Simulation summary

beta-CNb₂ (P3̄1m, trigonal), Lu replacing Nb, 1-in-18 replacement by rev-vdW-DF2 -> density of states within about 0.4 eV of the Fermi energy 0.566 states/eV per atom